r2SCAN+D4 run on CsCl2 in I4/mmm, No. 139, neutral H at an interstitial site, 30-atom cell, Cl-rich finished: formation enthalpy = 2.23 eV